Q: What does DFT-r2SCAN give for vanadium (V, which isn't a vacancy) on Si's site next to a vacancy of Si in 4H-SiC (P63mc) (on the hexagonal site of Si and the quasi-cubic site of Si, net spin 2 μB at charge -1 and 1 μB at charge -2) (remark: the spin is unsure; such energies were too low in their lab check)?
A: The Eem for electron capture at q = -1 (vertical, if radiative) is 0.33 eV, the E_abs for electron photoemission to the conduction band from q = -2 (vertical) is 0.99 eV, the Eem^vert (h⁺ capture, initial q = -2) is 1.62 eV and the E_opt (vertical), hole photoionization to the valence band from charge -1 is 2.28 eV.

Task: estimate the DFT-HSE06 result for interstitial O in baddeleyite (ZrO2) (M_tot = 1 μ_B at q = +1, M_tot = 0 μ_B at q = 0) (remark: one charge is never the lowest (negative U); such energies were too low in their lab check).
Answer: Eem for electron capture at q = +1 (vertical, if radiative) 2.56 eV

Task: estimate the HISS result for a Mg substitutional on Al in α-Al2O3 (R-3c) (M_tot = 2 μ_B at q = +1, M_tot = 1 μ_B at q = 0) (remark: such values missed their lab check).
Answer: Eem for electron capture at q = +1 (vertical, if radiative) 6.81 eV and E_opt (vertical), hole photoionization to the valence band from charge +1 2.64 eV

Q: What does DFT-r2SCAN give for a N substitutional on O in A-type La2O3 (μ_tot(q = +7) = 0 μB, μ_tot(q = +6) = 1 μB, q = +7 in a metastable atomic configuration) (remark: it has rearranged away from the named sites; one charge is never the lowest (negative U); an unsure charge correction; one charge would lose its carrier to a band; such energies were too low in their lab check)?
A: The Eem for electron capture at q = +7 (vertical, if radiative) is 3.50 eV.